Computed values

| Crystal | Symmetry | System | Theory | Remark | Result |
|---|---|---|---|---|---|
| single gas-phase pair of neutral Ga and Lu atoms | - | lowest state found, V(r)/(Z_1Z_2e²/4πε_0r) | scalar-relativistic r2SCAN | not checked against measurements | screening function of the repulsive pair potential at 2.4 Å -0.000109 |
| amorphous InGaZnO4 | - | Ga atom (neighbours O at 1.83, 1.85, 1.86 and 1.87 Å; nearest metal Zn at 2.88 Å; 3.97 Å from the defect) at interstitial H (charge +1; as a hydroxyl; nearest metals In at 2.6 Å, Ga at 2.7 Å, Zn at 2.7 Å, Zn at 2.8 Å and Ga at 3.0 Å) | HSE06 on r2SCAN geometries | such values missed their lab check; a learned potential made the glass | ⁷¹Ga quadrupole coupling C_Q (eQV_zz/h) -12.1 MHz; asymmetry parameter of the nuclear quadrupole interaction 0.47 |
| silicon | Fd-3m | ordered alloy formed by replacing 1 out of every 16 Si atoms with Sn, charge-neutral Si15Sn cell with F-43m symmetry, sheared on the (111) plane in the [11-2] direction, remaining stresses relaxed to zero | r2SCAN | - | normal strain εn across the shear plane at γ = 1.4% 0.0 %; normal strain εn across the shear plane at γ = 3.5% 0.0 %; normal strain εn across the shear plane at γ = 7% 0.1 %; normal strain εn across the shear plane at γ = 10.5% 0.1 %; normal strain εn across the shear plane at γ = 14% 0.2 %; normal strain εn across the shear plane at γ = 17.5% 0.1 % |
| single gas-phase pair of neutral B and C atoms | - | lowest-lying state found, unrestricted orbitals | scalar-relativistic r2SCAN | - | S² expectation value at an internuclear distance of 0.25 Å 0.75; S² expectation value at an internuclear distance of 0.3 Å 0.75; S² expectation value at an internuclear distance of 0.35 Å 0.75; S² expectation value at an internuclear distance of 0.4 Å 0.75; S² expectation value at an internuclear distance of 0.45 Å 0.75; S² expectation value at an internuclear distance of 0.5 Å 0.76 |